Calculated properties

[PET-MAD-S 1.6 (machine-learned potential)] Ga₄GeSb₂Se (space group No. 121): formation energy = -0.26 eV/atom
[LDA] 1:2 ordered perovskite barium magnesium tantalate (remark: doubtful: it includes the strain energy of another functional's geometry): formation energy = -3.44 eV/atom
[r2SCAN+D3(BJ)] AuS2I (space group C2221): formation energy = -0.15 eV/atom
[r2SCAN] Sn₂Te₃ (space group No. 1): formation energy = -0.15 eV/atom
[MACE-MPA-0 (machine-learned potential)] Pt₄VSi₅ (space group No. 156): formation energy = -0.50 eV/atom
[r2SCAN] TiBeCdSe₄ (space group No. 82): formation energy = -0.89 eV/atom
[PBEsol] KPrS2 (space group R-3m): formation energy = -1.83 eV/atom
[WC] Ni₂Cu₅Co (space group No. 139) (remark: doubtful: it includes the strain energy of another functional's geometry): formation energy = 0.12 eV/atom
[WC] CuW₂Ta (space group No. 225): formation energy = 0.42 eV/atom
[TM] Zr₃CdO (space group No. 63) (remark: doubtful: it includes the strain energy of another functional's geometry): formation energy = -1.20 eV/atom
[HSE06] PtCdBa (space group No. 129) (remark: doubtful: it includes the strain energy of another functional's geometry): formation energy = -0.62 eV/atom
[r2SCAN] In₂O (indium(I) oxide) (space group No. 164): formation energy = -0.77 eV/atom
[r2SCAN] TaS₂ (tantalum(IV) sulfide) (space group No. 136): formation energy = -1.07 eV/atom [experimental value: TaS2 (phase not stated): formation enthalpy = -354 kJ/mol (298.15 K)]
[SG4] LuCuP2 (space group P4/nmm): formation energy = -0.93 eV/atom
[LDA] Si₂CO₆ (space group No. 21) (remark: doubtful: it includes the strain energy of another functional's geometry): formation energy = -2.35 eV/atom
[PET-MAD-S 1.6 (machine-learned potential)] GeSb₃ (space group No. 166): formation energy = 0.12 eV/atom
[SCAN+rVV10] Sn₂Mo (space group No. 70) (remark: doubtful: it includes the strain energy of another functional's geometry): formation energy = 0.01 eV/atom
[SevenNet-0 (machine-learned potential)] PtLaSi₂ (space group No. 63): formation energy = -1.05 eV/atom
[SOGGA11] Li3VO4 (space group P2/c) (remark: doubtful: it includes the strain energy of another functional's geometry): formation energy = -2.06 eV/atom
[r2SCAN+SOC] AsSb₂Te₄ (space group No. 166) (remark: doubtful: it includes the strain energy of another functional's geometry): formation energy = 0.01 eV/atom
[r2SCAN] Ag₃Pt₂ (space group No. 139): formation energy = 0.00 eV/atom
[PBEsol] Ni₆PdPt₂Ru₃ (space group No. 25): formation energy = 0.13 eV/atom
[r2SCAN] Cd2SnGeP3As (space group Pm): formation energy = -0.08 eV/atom
[PET-OMat-S (machine-learned potential)] Sn₂C₅Si (space group No. 25): formation energy = 1.02 eV/atom